Computed values

Na14Cd2O9 (No. 147), free holes
functional: r2SCAN + SOC
remark: The holes are so heavy that they may hop rather than move in bands, which the calculation assumes
peak thermoelectric power factor per relaxation time at room temperature: 5.9 ×10¹⁰ W/(m K² s)
peak thermoelectric power factor per relaxation time at 600 K: 7.3 ×10¹⁰ W/(m K² s)
peak thermoelectric power factor per relaxation time at 900 K: 7.6 ×10¹⁰ W/(m K² s)

CaB12H12 (No. 15), free holes
functional: r2SCAN + SOC
remark: The holes are so heavy that they may hop rather than move in bands, which the calculation assumes
peak thermoelectric power factor per relaxation time at room temperature: 9.8 ×10¹⁰ W/(m K² s)
peak thermoelectric power factor per relaxation time at 600 K: 13 ×10¹⁰ W/(m K² s)
peak thermoelectric power factor per relaxation time at 900 K: 13 ×10¹⁰ W/(m K² s)

2H delafossite AgAlO2, n-type carriers
functional: r2SCAN + SOC
peak thermoelectric power factor per relaxation time at 900 K: 22 ×10¹⁰ W/(m K² s)

ordered Ag2Te0.75Se0.25 (No. 1), free holes
functional: r2SCAN + SOC
remark: The undoped crystal's own electrons and holes change the coefficient by 10 μV/K or more up to 10¹⁹ per cm³ at 600 K and up to 10²⁰ at 900 K, and the second set's often at heavier doping and lower temperature too. Those values, of which some even have their sign reversed, hang on the gap, and on giving electrons and holes the same relaxation time. r2SCAN usually makes a gap too narrow. HSE06 gives these bands a gap of 0.56 eV
peak thermoelectric power factor per relaxation time at 900 K: 29 ×10¹⁰ W/(m K² s)

MgS (No. 186), n-type carriers
functional: HSE06 + SOC
peak thermoelectric power factor per relaxation time at room temperature: 2.1 ×10¹⁰ W/(m K² s)
peak thermoelectric power factor per relaxation time at 600 K: 6.1 ×10¹⁰ W/(m K² s)
peak thermoelectric power factor per relaxation time at 900 K: 19 ×10¹⁰ W/(m K² s)

YSe2 (No. 14), n-type carriers
functional: r2SCAN + SOC
remark: The undoped crystal's own electrons and holes change the coefficient by 10 μV/K or more up to 10¹⁸ per cm³ at 300 K, up to 10¹⁹ at 600 K and up to 10²⁰ at 900 K, and the second set's often at heavier doping and lower temperature too. Those values, of which some even have their sign reversed, hang on the gap, and on giving electrons and holes the same relaxation time. r2SCAN usually makes a gap too narrow. HSE06 gives these bands a gap of 0.54 eV
peak thermoelectric power factor per relaxation time at 600 K: 24 ×10¹⁰ W/(m K² s)
peak thermoelectric power factor per relaxation time at 900 K: 42 ×10¹⁰ W/(m K² s)

MgNiF6 (No. 148), free holes
functional: HSE06 + SOC
remark: The holes are so heavy that they may hop rather than move in bands, which the calculation assumes
peak thermoelectric power factor per relaxation time at room temperature: 19 ×10¹⁰ W/(m K² s)
peak thermoelectric power factor per relaxation time at 600 K: 19 ×10¹⁰ W/(m K² s)
peak thermoelectric power factor per relaxation time at 900 K: 18 ×10¹⁰ W/(m K² s)

CaZnOS (No. 186), free holes
functional: HSE06 + SOC
peak thermoelectric power factor per relaxation time at room temperature: 9.7 ×10¹⁰ W/(m K² s)
peak thermoelectric power factor per relaxation time at 600 K: 27 ×10¹⁰ W/(m K² s)
peak thermoelectric power factor per relaxation time at 900 K: 46 ×10¹⁰ W/(m K² s)

ordered MoTe1.5Se0.5 (No. 156), n-type carriers
functional: HSE06 + SOC
(PF/τ)_max (300 K, abs(S) ≥ 100 μV/K): 16 ×10¹⁰ W/(m K² s)

CuBe2GaS4 (I-42m), electrons
functional: HSE06 + SOC
(PF/τ)_max (300 K, abs(S) ≥ 100 μV/K): 11 ×10¹⁰ W/(m K² s)

orthorhombic Al2Mo3O12, free holes
functional: r2SCAN + SOC
peak thermoelectric power factor per relaxation time at 600 K: 9.6 ×10¹⁰ W/(m K² s)
peak thermoelectric power factor per relaxation time at 900 K: 11 ×10¹⁰ W/(m K² s)

ScGaO3 (No. 194), free holes
functional: r2SCAN + SOC
peak thermoelectric power factor per relaxation time at room temperature: 9.6 ×10¹⁰ W/(m K² s)

AgTeSe3 (No. 12), n-type carriers
functional: r2SCAN + SOC
remark: The undoped crystal's own electrons and holes change the coefficient by 10 μV/K or more up to 10²⁰ per cm³ at 300 K, up to 10²⁰ at 600 K and up to 10²⁰ at 900 K, and the second set's often at heavier doping and lower temperature too. Those values hang on the overlap, and on giving electrons and holes the same relaxation time. r2SCAN can close a real gap. HSE06 gives these bands a gap of 0.16 eV
peak thermoelectric power factor per relaxation time at 900 K: 17 ×10¹⁰ W/(m K² s)

2H-MoSe2, n-type carriers
functional: HSE06 + SOC
(PF/τ)_max (300 K, abs(S) ≥ 100 μV/K): 22 ×10¹⁰ W/(m K² s)

LaHBr2 (No. 194), free holes
functional: HSE06 + SOC
peak thermoelectric power factor per relaxation time at room temperature: 8.1 ×10¹⁰ W/(m K² s)
peak thermoelectric power factor per relaxation time at 600 K: 21 ×10¹⁰ W/(m K² s)
peak thermoelectric power factor per relaxation time at 900 K: 28 ×10¹⁰ W/(m K² s)

Sr3Ca3SnS8 (No. 166), free holes
functional: HSE06 + SOC
peak thermoelectric power factor per relaxation time at room temperature: 13 ×10¹⁰ W/(m K² s)
peak thermoelectric power factor per relaxation time at 600 K: 32 ×10¹⁰ W/(m K² s)
peak thermoelectric power factor per relaxation time at 900 K: 42 ×10¹⁰ W/(m K² s)

LaAlTeO6 (No. 163), free holes
functional: HSE06 + SOC
peak thermoelectric power factor per relaxation time at room temperature: 21 ×10¹⁰ W/(m K² s)
peak thermoelectric power factor per relaxation time at 600 K: 28 ×10¹⁰ W/(m K² s)
peak thermoelectric power factor per relaxation time at 900 K: 30 ×10¹⁰ W/(m K² s)

Sn2Sb2Te5 (P-3m1), holes
functional: r2SCAN + SOC
remark: The undoped crystal's own electrons and holes change the coefficient by 10 μV/K or more up to 10¹⁹ per cm³ at 300 K, up to 10²⁰ at 600 K and up to 10²⁰ at 900 K, and the second set's often at heavier doping and lower temperature too. Those values hang on the overlap, and on giving electrons and holes the same relaxation time. r2SCAN can close a real gap
peak thermoelectric power factor per relaxation time at room temperature: 14 ×10¹⁰ W/(m K² s)
peak thermoelectric power factor per relaxation time at 600 K: 25 ×10¹⁰ W/(m K² s)
peak thermoelectric power factor per relaxation time at 900 K: 26 ×10¹⁰ W/(m K² s)

TlHgAsS3 (No. 64), n-type carriers
functional: r2SCAN + SOC
(PF/τ)_max (600 K, abs(S) ≥ 100 μV/K): 25 ×10¹⁰ W/(m K² s)

Cu2CdSiS4 (I-42m), holes
functional: HSE06 + SOC
(PF/τ)_max (300 K, abs(S) ≥ 100 μV/K): 24 ×10¹⁰ W/(m K² s)

Bi2SeS2 (R-3m), holes
functional: HSE06 + SOC
peak thermoelectric power factor per relaxation time at 900 K: 100 ×10¹⁰ W/(m K² s)

W3Se2S4 (No. 156), n-type carriers
functional: r2SCAN + SOC
remark: The undoped crystal's own electrons and holes change the coefficient by 10 μV/K or more up to 10¹⁸ per cm³ at 900 K, and the second set's often at heavier doping and lower temperature too. Those values hang on the gap, and on giving electrons and holes the same relaxation time. r2SCAN usually makes a gap too narrow. HSE06 gives these bands a gap of 1.06 eV
peak thermoelectric power factor per relaxation time at room temperature: 12 ×10¹⁰ W/(m K² s)
peak thermoelectric power factor per relaxation time at 600 K: 34 ×10¹⁰ W/(m K² s)
peak thermoelectric power factor per relaxation time at 900 K: 57 ×10¹⁰ W/(m K² s)

antiperovskite Sc3PbB, n-type carriers
functional: HSE06 + SOC
peak thermoelectric power factor per relaxation time at room temperature: 2.8 ×10¹⁰ W/(m K² s)
peak thermoelectric power factor per relaxation time at 600 K: 7.8 ×10¹⁰ W/(m K² s)
peak thermoelectric power factor per relaxation time at 900 K: 9.6 ×10¹⁰ W/(m K² s)

Ca2SnS4 (Pnma), holes
functional: HSE06 + SOC
peak thermoelectric power factor per relaxation time at 600 K: 20 ×10¹⁰ W/(m K² s)
peak thermoelectric power factor per relaxation time at 900 K: 27 ×10¹⁰ W/(m K² s)